DFT results

Formula, Theory, Remark, Log10 of the tunnelling current at breakdown [A/cm²]
"1.6 µm of GaP, doped to 1e15 cm⁻³", VASP (mBJ), an upper limit, -20
20 µm zinc-blende AlGaN2 layer doped at 1.4×10¹⁶ cm⁻³, Band-to-band tunnelling model with HSE06 gap and PBE momentum matrix elements, -, -15.2
30-micron 4H-GaN layer with 2E15/cm³ doping, Band-to-band tunnelling model with HSE06 gap and PBE momentum matrix elements, -, -17.9
10-micron-thick 4H-BN at a doping level of 5e16/cm³, Band-to-band tunnelling model with HSE06 gap and PBE momentum matrix elements, an upper limit, -20
1-µm-thick In2AsP layer doped at 2 × 10¹⁵ cm⁻³, "band-to-band tunnelling in the simulated diode, from HSE06-matched PBE bands", -, -0.636
"20 µm of 2H-SiC, doped to 4e15 cm⁻³", Quantum ESPRESSO (PBE), an upper limit, -20
"0.5 µm of InP, doped to 1e16 cm⁻³", "band-to-band tunnelling in the simulated diode, from HSE06-matched PBE bands", -, -10.8
0.7-µm-thick AlAs layer doped at 5 × 10¹⁵ cm⁻³, VASP (mBJ), an upper limit, -20